Computed values

Formula; System; Theory; Remark; Result
Wulff shape of non-polar orthorhombic (Pbcn) ZrO2; with water at a chemical potential of -1.5 eV from a free molecule's energy at 0 K, built from the faces (001), (010), (011), (100), (101), (110), (111); r2SCAN+rVV10; "not checked against measurements; the Pbcn crystal isn't quite a minimum"; "area share of the (110) faces 32 %; area share of the (111) faces 47 %; area share of the (010) faces 0.0 %; area share of the (100) faces 3 %; area share of the (001) faces 9 %; area share of the (101) faces 8 %"
Wulff shape of non-polar orthorhombic (Pbcn) HfO2; with water at a chemical potential of -1.0 eV from a free molecule's energy at 0 K, built from the faces (001), (010), (011), (100), (101), (110), (111); r2SCAN+rVV10; not checked against measurements; "area share of the (110) faces 41 %; area share of the (111) faces 33 %; area share of the (100) faces 4 %; area share of the (001) faces 17 %; area share of the (010) faces 0.0 %; area share of the (011) faces 0.0 %"